Calculated properties

Within r2SCAN, one F atom captured by the Ti monovacancy in CTi (Fm-3m) (F next to 5 Ti and 2 C, host C displaced off the lattice sites) is found to have a shortest F-Ti interatomic distance of 2.16 angstrom, a shortest F-C interatomic distance of 2.61 angstrom, a F–vacancy distance (vacancy on the nearest ideal C site) of 0.14 angstrom and a distance from F to the nearest Ti vacancy of 2.3 angstrom.